Calculations on the band of the antisymmetric Si-C stretch of CH3 bonded to Si (mixed with the rock of CH3 bonded to Si; 2 modes per cell) at the reacting site after the step N-H* + SiMe3(NMe2) → N-SiMe3* + HNMe2 on dimerized Si(100)-(2×1) slab with one Si–NH2 and one Si–H bond per dimer (all Si–NH2 on the same side of the row) (cell area 1.2 nm²) with GGA-PBEsol (remark: not checked against measurements; the product may have lower forms; rough, from few k-points) yield an infrared intensity (per cell, summed over both in-plane directions) of 11 km/mol. With r²SCAN molecular dynamics, we obtain for a recoil event initiated on the nitrogen sublattice of trisilicon tetranitride (β-phase Si3N4, 20.6 eV primary knock-on atom from a site off the C_3 axes, 3-fold coordinated by Si, 182-atom simulation cell at 0 K, launched in the [0.1 -0.05 -0.05 1] direction, 38° from head-on with a bonded neighbour, aimed to miss the Si atom 1.4 Å ahead by 1.1 Å, one run) a potential energy over the perfect crystal's (at 27.45 fs) of 15.41 eV, a potential energy over the perfect crystal's (at 40.28 fs) of 17.85 eV, a potential energy over the perfect crystal's (at 57.82 fs) of 17.01 eV, a potential energy over the perfect crystal's (at 89.27 fs) of 16.22 eV, a potential energy over the perfect crystal's (at 131.37 fs) of 14.75 eV and a potential energy over the perfect crystal's (at 194.53 fs) of 14.33 eV. With B3LYP-D4/C-PCM with no outer waters, we obtain for [MoO2(C2H3O3)(OH)(H2O)] in water (distorted octahedral, singlet, ligand bound by 1 alcohol OH and 1 carboxyl O, protonated at coordinated alcohol O; ligand, in any protonation state: glycolate) a highest harmonic wavenumber of 3825 cm-1. Calculations on an O atom (bonded to 1 In and 3 Zn; 3.69 Å from the defect) at interstitial H (charge -1; as H on metal; nearest metals Zn at 1.7 Å, Zn at 1.8 Å, Zn at 2.5 Å, Zn at 2.6 Å and Zn at 3.0 Å) in amorphous indium zinc oxide with an atomic In:Zn ratio of 1:3 with LAK on r²SCAN geometries (remark: such values missed their lab check; a learned potential made the glass; usually not the lowest form at this charge; includes a lasting rearrangement of the glass; the sign means little, as η is near 1) yield a quadrupole coupling C_Q of ¹⁷O of 1.37 MHz. Calculations on Sb_Y in cubic yttrium sesquioxide (space group Ia-3) (charge 0, on the Y site with 6 O at 2.28 Å, atom: O with 3 Y at 2.17 to 2.26 Å and 1 Sb at 2.52 Å, 2.5 Å from the defect) with PBEsol ΔSCF on r²SCAN geometries (remark: such values missed their lab check) yield a core-level O 1s binding-energy shift (relative to the perfect crystal) of -0.36 eV. With rev-vdW-DF2, we obtain for AlH on Al-terminated RuAl(100) (remark: this method missed its lab check) a formation energy (against Al(s) and H2(g)) of 0.22 eV. With HSE06 on r²SCAN geometries, we obtain for an O atom (bonded to 1 Ga and 2 Zn; 2.77 Å from the defect) at interstitial H (charge -1; as H on metal; nearest metals Zn at 1.7 Å, Zn at 1.7 Å, Zn at 2.8 Å, Ga at 2.8 Å and Zn at 3.1 Å) in amorphous gallium zinc oxide with an atomic Ga:Zn ratio of 1:2 (remark: such values missed their lab check; a learned potential made the glass; usually not the lowest form at this charge) a quadrupole coupling C_Q of ¹⁷O of 4.96 MHz. With GGA-PBEsol, we obtain for the perovskite compound CaTiO3 (coherent (111) film at -2% biaxial strain, one P21/c domain, pseudocubic axes a, b, c from shortest to longest, 0 K, strain held constant) (remark: the same calculation in r2SCAN+rVV10 missed its lab check; r2SCAN+rVV10 overestimates undoped CaTiO3's permittivity) a lowest principal static permittivity of 119, a middle principal static permittivity of 275 and a highest principal static permittivity of 287. Calculations on Al(Me-amd)(CH3)2 adsorbed on Al/Ir-terminated IrAl(110) (Me-amd: N,N'-dimethylacetamidinate) with rev-vdW-DF2 yield a longest C-N bond length within the adsorbate of 1.48 Å and a C-C bond length within the adsorbate of 1.50 Å. Calculations on a Ga atom (bonded to 5 O; 3.47 Å from the defect) at an O vacancy holding one H (charge +1; as H on metal; the missing O was bonded to 3 Ga; nearest metals Ga at 1.7 Å, Ga at 2.5 Å, Ga at 2.6 Å, Ga at 3.6 Å and Ga at 3.6 Å) in Ga2O3 (amorphous) with r²SCAN (remark: not checked against measurements; a learned potential made the glass; includes a lasting rearrangement of the glass; without the cell's charged background, about 0.2 eV higher per unit of positive charge; with the core hole its sign may differ) yield an initial-state Ga 1s binding-energy shift (relative to its element's mean in the defect-free film) of -0.01 eV and an initial-state Ga 1s binding-energy shift (relative to the same atom without the defect) of -0.09 eV. With HSE06 on r²SCAN+rVV10 geometries, we obtain for vacancy-compensated Ba-doped ZrO2 in the antipolar Pbca structure, 9.38% Ba on cation sites, 4.69% V_O on O sites (zero stress, one Zr29Ba3O61 special quasirandom structure (SQS)) (remark: not checked against measurements; the polar phase is strongly distorted) a highest filled level relative to the polar Pca21 phase's (aligned at the anions) of 0.10 eV and a lowest empty level relative to the polar Pca21 phase's (aligned at the anions) of -0.08 eV. Calculations on a B atom (bonded to 4 H and B; one of 2 alike) of intact adsorbed B2H6 on bare, unpassivated (-111) surface of the monoclinic polymorph of HfO2 (adsorbed at a surface density of 0.76 × 10¹⁴ per cm²) with HSE06 ΔSCF on r²SCAN+rVV10 geometries (remark: its lab check passed, but had no case like this; at best metastable, as a reacted form is lower) yield a core-level B 1s binding energy (from the vacuum level of the adsorbate-free surface, calibrated to one measured line) of 195.94 eV. With harmonic transition-state theory on RPBE//rev-vdW-DF2, we obtain for the reaction Al(acac)Cl2* → AlCl2* + acac* on Al-terminated θ-CuAl2(001) (acac: acetylacetonate) (remark: the surface itself rearranges; DFT didn't follow the whole path) a log10 of the backward rate constant in s⁻¹ (300 °C, per site at unit coverages) of 5.7. Calculations on H_i defect in amorphous In-Ga-Zn oxide, cation ratio In:Ga:Zn = 4:1:1 with HSE06 (relaxed in HSE06) (remark: a learned potential made the glass; not checked against measurements; in r2SCAN it would probably ionise first at some sites) yield a standard deviation over sites of the lowest single-hop barrier (charge -1, H moves among the metals) of 0.36 eV. Calculations on BuSH adsorbed on Ru(0001), with a quarter layer of O in hcp hollows (2×2) (molecular adsorbate, areal density 0.99 nm⁻²) with vdW-DF2 (remark: not checked against measurements) yield an adsorption energy (negative if bound) of -1.24 eV. With r²SCAN+rVV10, we obtain for Mo_5 on α-cristobalite SiO2(101) with 4.9 F/nm² (minimum-energy piled-up or vertical arrangement) a shortest Mo-Mo distance within the cluster of 2.20 Å, a shortest distance to a surface F atom of 2.18 Å, a net Bader charge on the cluster of 1.00 e, a net Hirshfeld spin moment on the cluster of 0.1 μB and an adhesion energy against the free cluster frozen in this shape (positive if bound) of 2.59 eV. Calculations on the initial uptake of dicarbonyl(cyclopentadienyl)cobalt with no inhibitor on adsorbate-free TiN(100) paired with non-crystalline SiO2 bearing 4.1 OH per square nanometre (p_precursor = 10 Pa) with transition-state theory on optB88-vdW//r²SCAN+rVV10 (no better than guessing on published processes) (remark: r2SCAN+rVV10 missed its lab check on sticking probabilities; first steps on ideal surfaces, not a film's selectivity; one patch of a glass that a learned potential made; the limits are for a further step that takes 1 s or no time; the slab has a lower form; this approach missed its lab check on selectivity; uptake on SiO2 may be too low; uptake on TiN(100) may be too high) yield a lower limit of log10 of the uptake rate on TiN(100) over that on SiO2 (350 °C) of 2.1 and a upper limit of log10 of the uptake rate on TiN(100) over that on SiO2 (350 °C) of 11.0. With ωB97X-D3(BJ), we obtain for the transition state of the gas-phase reaction HfCpCl3 + Si(OOH)(OSiH3)3 → Hf(OOSi(OSiH3)3)Cl3 + CpH (singlet path; second reactant: a molecular model of a hydroperoxide; surface modeled: silica) (remark: another of the model's groups binds in the highest saddle, which may lie too low) a magnitude of the imaginary frequency of 1107 cm-1, a Hf-O distance (additional bond between the two reactants) of 2.24 Å, a Hf-O Mayer bond order (additional bond between the two reactants) of 0.29 and a total Hirshfeld charge on the first reactant's atoms of -0.05 e. With scalar-relativistic r²SCAN, we obtain for an isolated B⁰–Ne⁰ atom pair (lowest state identified, negative values mean the neon end is negative) a dipole moment (0.6 Å apart) of -3.28 D, a dipole moment (0.7 Å apart) of 3.99 D, a dipole moment (0.8 Å apart) of 4.53 D, a dipole moment (0.9 Å apart) of 4.65 D, a dipole moment (1 Å apart) of 4.56 D and a dipole moment (1.1 Å apart) of 4.38 D. Calculations on Mg-substituted polar orthorhombic HfO2 with Mg on 3.12% of cation sites and 1.56% of the O sites vacant to compensate it (Hf31MgO63 SQS (one configuration), (001) film, in-plane strain 0% biaxial, single domain, long axis labelled 1, polarization axis labelled 3 with its sense taken from the fluorite parent) with r²SCAN+rVV10 yield a clamped-ion piezoelectric constant e33 of 0.58 C/m², an internal-strain part of the piezoelectric constant e33 of -1.83 C/m² and a clamped-ion elastic constant C33 of 448 GPa. Calculations on a bilayer of WSSe (S-W-Se from the bottom) on MoSSe (S-Mo-Se from the bottom) in AbA BaB stacking (sites lettered from the bottom, anions in capitals, strained to a common lattice) with rev-vdW-DF2 (remark: not checked against measurements) yield an electrostatic potential step (vacuum above minus below) of 1415.6 mV, an interlayer shear mode of rigid layers of 18.2 cm-1 and an interlayer breathing mode of rigid layers of 31.7 cm-1. Calculations on WSi2 (space group I4/mmm) (C11b structure, under a constant hydrostatic tension of 2 GPa, in tension along [100], other stresses relaxed, stress and strain counted from the hydrostatic state) with r²SCAN yield a stiffness of the softest long-wavelength acoustic wave (at 10% tensile strain) of 113.6 GPa and a stiffness of the softest long-wavelength acoustic wave (at 12.5% tensile strain) of 91.9 GPa. Calculations on the gas-phase ion-pair formation e⁻ + Zn(OAc)2 → Zn(OAc)⁺ + OAc⁻ + e⁻ with r²SCAN-D4//ωB97X-D3(BJ) (remark: not checked against measurements) yield a thermochemical threshold energy at 0 K of 9.32 eV. With r²SCAN-D4//ωB97X-D3(BJ), we obtain for the gas-phase electron-impact dissociative ionization e + RuF2 → RuF⁺ + F + 2e (remark: not checked against measurements) a thermochemical threshold energy at 0 K of 13.60 eV.